ErPtSb in F-43m by r²SCAN → magnetic moment 0.98 μB/atom
Mn2InGe in P4/mmm, no. 123 by GGA-PBEsol → magnetic moment 0.94 μB/atom
YFeB in P4/nmm, no. 129 by MS1 → magnetic moment 0.54 μB/atom
Sc5HfMn4 in P4/mmm by vdW-DF-cx → magnetic moment 1.16 μB/atom
V2Pt2Se7Te in P3m1, no. 156, magnetic ordering: ferromagnetic by rVV10 → magnetic moment 0.20 μB/atom
FePd6Pt in P4/mmm by OFR2 → magnetic moment 0.65 μB/atom
Cr3Fe5 in Cmmm, -2% biaxial strain in the (001) plane by mBEEF (remark: doubtful) → magnetic moment 0.65 μB/atom
Mg2MnGa3 in R-3m, no. 166 by GGA-PBEsol → magnetic moment 0.00 μB/atom
Fe2CoAlC in P4/mmm, at 3 GPa by HSE → magnetic moment 1.17 μB/atom
CsRbCdNiF6 in F-43m, no. 216, collinear AFM, moments changing sign from one (001) plane to the next by DFT-LDA → magnetic moment 0.00 μB/atom
YbFeIn2 in Cmcm, no. 63 by HSEsol → magnetic moment 0.69 μB/atom
Ti2ZrMoS8 in P2/m, no. 10, lattice parameters set to Ti2ZrMoSe8 values by r2SCAN+rVV10 → magnetic moment 0.17 μB/atom